Relaxed structures from a DFT study of TaCl5 adsorbed on hydroxylated wurtzite ZnO(0001), with 5.6 bridging OH per nm²

They can include metastable forms and reference structures, such as a clean host or a free molecule. Learned potentials proposed many of the starting structures, and made any amorphous part.

A slab (H12O54Zn48), relaxed in r2SCAN+rVV10 with the first 54 atoms held:
114
Lattice="11.174 0 0 -5.587 9.677 0 0 0 29" pbc="T T F"
H 0.863 1.576 5
H 6.45 1.576 5
H 0.863 4.802 5
H 6.45 4.801 5
H 0.863 8.027 5
H 6.45 8.027 5
O 0.86 1.577 5.964
O 6.447 1.577 5.964
O 3.672 3.197 5.997
O 9.259 3.197 5.997
O 0.86 4.803 5.964
O 6.447 4.803 5.964
O -1.915 6.423 5.997
O 3.672 6.423 5.997
O 0.86 8.028 5.964
O 6.447 8.029 5.964
O -1.915 9.648 5.997
O 3.672 9.649 5.997
Zn 4.475 1.585 6.592
Zn 10.062 1.585 6.592
Zn 1.898 3.19 6.626
Zn 7.486 3.19 6.626
Zn -1.112 4.81 6.592
Zn 4.475 4.81 6.592
Zn -3.688 6.416 6.626
Zn 1.899 6.416 6.626
Zn -1.112 8.036 6.592
Zn 4.475 8.036 6.592
Zn -3.688 9.642 6.626
Zn 1.898 9.642 6.626
O 4.606 1.587 8.586
O 10.193 1.587 8.586
O 1.752 3.179 8.559
O 7.339 3.179 8.559
O -0.981 4.812 8.586
O 4.606 4.812 8.586
O 1.752 6.405 8.559
O 7.339 6.405 8.559
O -0.981 8.038 8.586
O 4.606 8.038 8.586
O -3.836 9.63 8.559
O 1.752 9.63 8.559
Zn 3.638 3.2 9.166
Zn 9.225 3.2 9.166
Zn -1.949 6.425 9.166
Zn 3.638 6.425 9.166
Zn -1.949 9.651 9.166
Zn 3.638 9.651 9.166
Zn 0.864 1.565 9.272
Zn 6.451 1.565 9.272
Zn 0.864 4.791 9.272
Zn 6.451 4.79 9.272
Zn 0.864 8.016 9.272
Zn 6.451 8.016 9.272
O 3.57 3.215 11.138
O 9.205 3.213 11.144
O -1.971 6.405 11.146
O 3.617 6.452 11.124
O 3.601 9.601 11.143
O -1.991 9.671 11.135
O 6.421 1.528 11.219
O 0.91 1.563 11.217
O 0.906 4.785 11.221
O 6.455 4.808 11.212
O 0.862 8.083 11.202
O 6.455 7.996 11.253
Zn 10.169 1.539 11.613
Zn -0.971 4.83 11.736
Zn 4.534 4.821 11.709
Zn -1.033 8.054 11.697
Zn 4.52 1.619 11.774
Zn 7.324 3.153 11.787
Zn 1.778 6.457 11.827
Zn 7.39 6.391 11.94
Zn 4.56 8.019 11.851
Zn -3.796 9.614 11.921
Zn 1.78 3.171 12.005
Zn 1.805 9.644 11.99
O 10.153 1.588 13.537
O 4.584 4.894 13.631
O -1.096 8.056 13.624
O 4.44 1.723 13.712
O -0.908 4.754 13.722
O 7.367 3.095 13.765
O 1.727 6.597 13.752
O 4.564 7.992 13.821
Zn 9.243 3.184 13.892
O -3.779 9.564 13.915
O 7.434 0.023 13.979
O 1.694 3.13 14
O 7.465 6.265 13.953
Zn 3.709 0.024 14.323
Zn 6.362 4.675 14.384
Zn -1.783 6.392 14.357
Zn 3.583 6.405 14.376
Zn 9.353 0.022 14.468
Zn 0.715 1.468 14.488
Zn 3.655 3.381 14.543
Zn 0.681 8.111 14.528
Zn 6.241 1.588 14.576
Zn 0.944 4.964 14.589
Zn 6.438 7.922 14.556
O 5.526 3.3 15.698
O 2.79 5.003 15.693
O -0.217 6.426 15.703
O -0.301 9.674 15.681
O 10.684 0.6 15.847
H 5.451 9.5 16.324
O 5.979 7.66 16.379
H 5.192 0 16.637
H 2.878 5.101 16.645
H 5.539 3.415 16.652
H -0.311 6.449 16.658
H 6.682 7.343 16.951

A slab (H12O54Zn48), relaxed in r2SCAN+rVV10 with the first 54 atoms held:
114
Lattice="11.174 0 0 -5.587 9.677 0 0 0 29" pbc="T T F"
H 0.863 1.576 5
H 6.45 1.576 5
H 0.863 4.802 5
H 6.45 4.801 5
H 0.863 8.027 5
H 6.45 8.027 5
O 0.86 1.577 5.964
O 6.447 1.577 5.964
O 3.672 3.197 5.997
O 9.259 3.197 5.997
O 0.86 4.803 5.964
O 6.447 4.803 5.964
O -1.915 6.423 5.997
O 3.672 6.423 5.997
O 0.86 8.028 5.964
O 6.447 8.029 5.964
O -1.915 9.648 5.997
O 3.672 9.649 5.997
Zn 4.475 1.585 6.592
Zn 10.062 1.585 6.592
Zn 1.898 3.19 6.626
Zn 7.486 3.19 6.626
Zn -1.112 4.81 6.592
Zn 4.475 4.81 6.592
Zn -3.688 6.416 6.626
Zn 1.899 6.416 6.626
Zn -1.112 8.036 6.592
Zn 4.475 8.036 6.592
Zn -3.688 9.642 6.626
Zn 1.898 9.642 6.626
O 4.606 1.587 8.586
O 10.193 1.587 8.586
O 1.752 3.179 8.559
O 7.339 3.179 8.559
O -0.981 4.812 8.586
O 4.606 4.812 8.586
O 1.752 6.405 8.559
O 7.339 6.405 8.559
O -0.981 8.038 8.586
O 4.606 8.038 8.586
O -3.836 9.63 8.559
O 1.752 9.63 8.559
Zn 3.638 3.2 9.166
Zn 9.225 3.2 9.166
Zn -1.949 6.425 9.166
Zn 3.638 6.425 9.166
Zn -1.949 9.651 9.166
Zn 3.638 9.651 9.166
Zn 0.864 1.565 9.272
Zn 6.451 1.565 9.272
Zn 0.864 4.791 9.272
Zn 6.451 4.79 9.272
Zn 0.864 8.016 9.272
Zn 6.451 8.016 9.272
O 3.612 3.195 11.139
O 9.247 3.197 11.132
O 3.606 6.398 11.108
O 3.586 9.621 11.121
O 0.827 1.521 11.196
O 6.448 1.631 11.227
O 0.89 4.771 11.197
O 6.449 4.816 11.198
O -1.956 6.444 11.204
O 0.903 8.04 11.241
O 6.416 8.01 11.205
O -1.95 9.655 11.224
Zn -0.978 4.79 11.749
Zn 10.112 1.535 11.776
Zn 4.577 1.646 11.803
Zn 1.767 3.127 11.84
Zn 4.556 4.827 11.788
Zn -0.959 8.044 11.762
Zn 4.509 8.005 11.792
Zn 7.386 0.026 11.906
Zn 7.419 3.246 11.867
Zn 1.819 6.371 11.898
Zn 7.317 6.417 11.896
Zn -3.861 9.607 11.877
O 10.016 1.465 13.701
O 4.578 4.797 13.7
O -0.895 4.873 13.721
O 4.451 7.933 13.694
O 4.547 1.651 13.835
O 1.722 2.932 13.765
O 7.55 3.378 13.799
O 1.736 6.304 13.826
O 7.285 0.166 13.868
O 7.394 6.45 13.872
O -0.884 8.072 13.885
O -3.816 9.529 13.855
Zn -1.907 6.437 13.988
Zn -1.946 9.674 14.003
Zn -1.772 3.207 14.336
Zn 6.457 1.842 14.443
Zn 3.561 3.298 14.357
Zn 1.069 8.042 14.377
Zn 0.639 1.45 14.539
Zn 3.632 9.505 14.549
Zn 0.945 4.602 14.566
Zn 6.328 4.82 14.642
Zn 6.218 7.97 14.583
Zn 3.621 6.345 14.689
O -0.243 3.2 15.705
O 2.723 4.595 15.747
O 5.449 9.625 15.741
O 5.496 6.389 15.779
O 2.577 8.088 15.763
O 6.114 3.146 15.902
H 5.408 3.072 16.549
H -0.385 3.189 16.654
H 2.689 4.455 16.696
H 5.497 6.384 16.739
H 2.461 8.195 16.711
H 5.42 9.63 16.701
